{"compound": "Sr3AlO4F", "space_group": "I4/mcm", "method": "r2SCAN+U, scaled to measurement", "Mn²⁺ luminescence energy from r2SCAN+U [eV]": 1.85}
{"compound": "Ga₃AlN₄", "space_group": "Pm, #6", "system": "vanadium at the gallium position", "method": "r2SCAN, against HSE06's band edges", "donor energy level below the bottom of the conduction band [eV]": 1.54, "deepest defect energy level (above the VBM or below the CBM, whichever is closer) [eV]": 1.54}
{"compound": "CuAlOSe", "space_group": "P2₁/c, #14", "method": "r²SCAN", "density ρ [g/cm3]": 4.76, "decomposition energy ΔE_d (compound minus competing phases) [meV/atom]": 108, "atomisation energy per atom [eV atom⁻¹]": 4.78}
{"compound": "3R-MoSe₂", "system": "antimony at the selenium position (SbSe)", "method": "a hydrogen-like model (on r2SCAN+rVV10's band mass)", "remark": "a hydrogen-like estimate", "deepest defect energy level (above the VBM or below the CBM, whichever is closer) [eV]": 0.08, "antimony acceptor ionization energy [eV]": 0.08}